| formula | space group | system | theory | result | experiment |
|---|---|---|---|---|---|
| LiB<sub>6</sub>C | #12 | - | r²SCAN | density 2.40 g/cm³; cohesive energy 5.93 eV/atom; states at Fermi level 0.083 per eV per atom | - |
| PtHg<sub>4</sub> | #229 | - | r²SCAN | density 13.36 g/cm³; energy above competing phases -86 meV/atom; cohesive energy 1.66 eV/atom; states at Fermi level 0.21 per eV per atom | - |
| GdW<sub>2</sub>N<sub>4</sub> | #7 | - | r²SCAN | density 11.02 g/cm³; energy above competing phases 39 meV/atom; cohesive energy 6.59 eV/atom; states at Fermi level 0.26 per eV per atom | - |
| RaTe | #225 | - | r²SCAN | density 6.13 g/cm³; energy above competing phases -299 meV/atom; cohesive energy 3.87 eV/atom | - |
| CsLi<sub>3</sub>Cd<sub>2</sub>Te<sub>4</sub> | #119 | - | r²SCAN | density 4.70 g/cm³; energy above competing phases 8 meV/atom; cohesive energy 2.67 eV/atom | - |
| Li<sub>5</sub>Fe<sub>6</sub>P<sub>6</sub> | #35 | - | r²SCAN | density 3.67 g/cm³; energy above competing phases 45 meV/atom; cohesive energy 3.84 eV/atom; states at Fermi level 0.39 per eV per atom | - |
| Gd<sub>2</sub>CuMnO<sub>6</sub> | #14 | - | PBE | density 7.67 g/cm³; energy above competing phases 39 meV/atom; cohesive energy 5.72 eV/atom; states at Fermi level 0.10 per eV per atom | - |
| Mg<sub>9</sub>S<sub>8</sub>F<sub>2</sub> | #166 | - | PBE | density 2.68 g/cm³; energy above competing phases 37 meV/atom; cohesive energy 3.85 eV/atom | - |
| Ta<sub>2</sub>AlC MAX phase | #194 | - | r²SCAN | density 11.67 g/cm³; energy above competing phases 5 meV/atom; cohesive energy 7.37 eV/atom; states at Fermi level 0.31 per eV per atom | density = 11.46 g/cm³ |
| Na<sub>5</sub>Co<sub>2</sub>S<sub>5</sub> | #107 | - | r²SCAN | density 2.63 g/cm³; energy above competing phases 46 meV/atom; cohesive energy 3.43 eV/atom; states at Fermi level 0.19 per eV per atom | - |
| Sm<sub>2</sub>ZrN<sub>3</sub> | #12 | - | PBE | density 8.22 g/cm³; energy above competing phases -13 meV/atom; states at Fermi level 0.19 per eV per atom | - |
| CrVO4-type InVO<sub>4</sub> | - | - | r²SCAN | density 4.69 g/cm³; cohesive energy 5.35 eV/atom | InVO4 (phase not stated): density = 4.61 g/cm³ (crystalline phase) |
| BaPtPb<sub>3</sub> | #107 | - | r²SCAN | density 10.55 g/cm³; cohesive energy 3.81 eV/atom; states at Fermi level 0.34 per eV per atom | - |
| LaPdCu | Pnma | - | r²SCAN | density 8.17 g/cm³; cohesive energy 4.54 eV/atom; states at Fermi level 0.575 per eV per atom | - |
| ZnGaHfN<sub>3</sub> | #160 | - | r²SCAN | density 8.31 g/cm³; energy above competing phases 11 meV/atom; cohesive energy 5.16 eV/atom | - |
| CsLuMnSe3 | Cmcm | - | r²SCAN+rVV10 | density 5.68 g/cm³; energy above competing phases -3 meV/atom; cohesive energy 4.48 eV/atom | - |
| Cs<sub>2</sub>La<sub>2</sub>CoS<sub>5</sub> | #63 | - | r²SCAN+rVV10 | density 4.11 g/cm³; energy above competing phases 25 meV/atom; cohesive energy 4.87 eV/atom | - |
| 1T-FeI<sub>2</sub> | - | - | r²SCAN+rVV10 | density 5.44 g/cm³; energy above competing phases 38 meV/atom; cohesive energy 2.92 eV/atom | density = 5.3 g/cm³, cohesive energy = 2.47 eV per atom (heats of formation) |
| Rb<sub>2</sub>LiAlF<sub>6</sub> | #225 | - | PBEsol | density 4.03 g/cm³ | - |
| cotunnite-type SnCl2 | Pnma | - | r²SCAN+rVV10 | density 3.90 g/cm³; energy above competing phases 6 meV/atom; cohesive energy 3.24 eV/atom | density = 3.95 g/cm³ (orthorhombic, 298 K), cohesive energy = 870.6 kJ/mol (standard enthalpy of atomisation at 298 K) |
| Cs<sub>2</sub>CaCrF<sub>6</sub> | #139 | - | r²SCAN+U | density 4.48 g/cm³; energy above competing phases 40 meV/atom | - |
| Li5SeS2 | C2/m | - | r²SCAN | density 2.13 g/cm³; cohesive energy 3.37 eV/atom | - |
| rutile PtO<sub>2</sub> | - | NM calculation | r²SCAN | density 11.54 g/cm³; cohesive energy 4.37 eV/atom; states at Fermi level 0.27 per eV per atom | PtO2 (P-3m1): density = 10.2 g/cm³ |
| NaVCl<sub>3</sub> | #148 | - | r²SCAN+U | density 2.64 g/cm³; energy above competing phases 17 meV/atom | - |
| Cs<sub>2</sub>AgVS<sub>4</sub> | #70 | - | r²SCAN+rVV10 | density 3.79 g/cm³; energy above competing phases -40 meV/atom; cohesive energy 3.91 eV/atom | - |
| NbRhGe | #216 | - | r²SCAN | density 8.51 g/cm³; cohesive energy 5.91 eV/atom | - |
| ordered Ba<sub>0.5</sub>Sr<sub>0.5</sub>I<sub>2</sub> | #123 | - | r²SCAN+rVV10 | density 4.56 g/cm³; energy above competing phases 49 meV/atom; cohesive energy 3.64 eV/atom | - |
| EuS<sub>3</sub> | #41 | - | r²SCAN+rVV10 | density 4.47 g/cm³; energy above competing phases 102 meV/atom; cohesive energy 4.12 eV/atom; states at Fermi level 0.08 per eV per atom | - |
| AgHgSBr | #19 | - | r²SCAN+rVV10 | density 6.72 g/cm³; energy above competing phases 15 meV/atom; cohesive energy 2.46 eV/atom | AgHgSBr (orthorhombic): density = 6.59 g/cm³ (X-ray density) |
| Ca<sub>2</sub>HfSnO<sub>6</sub> | #11 | - | PBE | density 6.10 g/cm³; energy above competing phases 3 meV/atom; cohesive energy 6.00 eV/atom | - |
| ThI₂Cl₂ | I4₁md | - | r²SCAN+rVV10 | density 5.48 g/cm³; energy above competing phases 89 meV/atom; cohesive energy 4.28 eV/atom | - |
| MgV<sub>2</sub>H<sub>7</sub> | #107 | - | r²SCAN | density 3.41 g/cm³; energy above competing phases 46 meV/atom; cohesive energy 2.94 eV/atom; states at Fermi level 0.02 per eV per atom | - |